First-principles data

formula & symmetry & system & method & result \\
\hline
Li8S3O & Pm-3m & +0.75% biaxial strain in the (001) plane & PBEsol+D3(BJ) & energy relative to the unstrained structure 0.510 meV per atom; direction-averaged in-plane stress σ$_{ip}$ (positive for tension) 0.923 GPa \\
CoMn$_2$Ni & #47 & ε$_{biax}$ = -1.2% in the (010) plane & MEAM (force field) & energy relative to the unstrained structure 2.251 meV per atom; direction-averaged in-plane stress σ$_{ip}$ (positive for tension) -2.653 GPa \\
InGaSe2 & - & sheet, +1.5% biaxial strain in its plane & MACE-MPA-0 (machine-learned potential) & energy relative to the unstrained structure 3.630 meV per atom; mean normal membrane stress (tension positive) 1.089 N/m \\
Co$_2$NiPt$_5$Si$_8$ & #8 & under uniaxial strain of +2% in the [100] direction & MACE-MPA-0 (machine-learned potential) & energy relative to the unstrained structure 2.709 meV per atom; axial stress under uniaxial loading (tensile positive) 3.132 GPa \\
Al5NP4 & Imm2 & -0.8% uniaxial strain along [010] & GFN1-xTB (tight binding) & energy relative to the unstrained structure 0.422 meV per atom; axial stress under uniaxial loading (tensile positive) -0.859 GPa \\
B2 NiAl & Pm-3m & -1% uniaxial strain along [111] & PET-OMAD-S (machine-learned potential) & energy relative to the unstrained structure 1.051 meV per atom; axial stress under uniaxial loading (tensile positive) -2.896 GPa \\
CuPt-ordered GaAlAs2 & R3m & -2.25% uniaxial strain along [0001], other dimensions held & DFT-PBE & energy relative to the unstrained structure 5.445 meV per atom; axial stress under uniaxial loading (tensile positive) -3.111 GPa \\
In4AlGaAs2Sb4 & Cm & +1% biaxial strain in the (010) plane & DFT-PBEsol & energy relative to the unstrained structure 1.769 meV per atom; direction-averaged in-plane stress σ$_{ip}$ (positive for tension) 0.939 GPa \\